Simulation summary

[DFT (PBEsol)] delafossite YCuO2 (R-3m), P substituting for O, 1 in 26: net spin moment of the cell = 1 μB, largest spin moment on one atom = 0.225 μB
[AM05] beta-TeO3, Lu atom occupying a Te lattice site (Lu_{Te}), 25% Lu doping: net spin moment of the cell = 3 μB, largest spin moment on one atom = 0.413 μB
[hybrid DFT (HSE06)] KInTe2 (I4/mcm), neutral Te-on-In antisite defect (Te_{In}), 32-atom supercell: net spin moment of the cell = 1 μB, largest spin moment on one atom = 0.314 μB
[DFT (PBEsol)] YCu2BiO2Se2 (P4mm), Ti atom occupying an Y lattice site (Ti_{Y}), site fraction 1/4 (remark: doubtful: the moment doesn't fit the electron count, so bands are partly filled on this k-mesh): net spin moment of the cell = 0.852 μB, largest spin moment on one atom = 0.549 μB
[TASK] beta-MgMoO4 (C2/m), Ti atom occupying a Mo lattice site (Ti_{Mo}) (site 1 of 2), site fraction 1/4: net spin moment of the cell = 2 μB, largest spin moment on one atom = 0.724 μB
[r2SCAN+rVV10] Cs2LiMnO4 (Cmc21), Cl atom occupying an O lattice site (Cl_{O}) (site 2 of 3), site fraction 1/16: net spin moment of the cell = 9 μB, largest spin moment on one atom = 2.316 μB
[BEEF-vdW] Mn2CoAl (F-43m), W atom occupying a Co lattice site (W_{Co}), 12.5% W doping: net spin moment of the cell = 55.08 μB, largest spin moment on one atom = 3.171 μB
[r2SCAN+rVV10] 2H-SnS2, W atom occupying a Sn lattice site (W_{Sn}), site fraction 1/9: net spin moment of the cell = 2 μB, largest spin moment on one atom = 1.105 μB
[DFT (PBEsol)] double perovskite MgLa2GeO6, Ca atom occupying a La lattice site (Ca_{La}), site fraction 1/8 (remark: doubtful: the moment doesn't fit the electron count, so bands are partly filled on this k-mesh): net spin moment of the cell = 0.501 μB, largest spin moment on one atom = 0.026 μB
[AM05] delafossite AgAlO2 (R-3m), V substituting for Ag, 1 in 7 (remark: doubtful: the moment doesn't fit the electron count, so bands are partly filled on this k-mesh): net spin moment of the cell = 3.85 μB, largest spin moment on one atom = 2.477 μB
[hybrid DFT (HSE06)] Ba2Sr7 (P-31m), neutral H interstitial (H_{i}), 27-atom supercell (remark: doubtful: the cells may be in different spin or electronic states, so their differences needn't come from the stated change): net spin moment of the cell = 1 μB, largest spin moment on one atom = 0.122 μB
[r2SCAN+D3(BJ)] Sn3GeO8 (Cm), neutral Sn vacancy (site 1 of 3), 36-atom cell: net spin moment of the cell = 4 μB, largest spin moment on one atom = 0.843 μB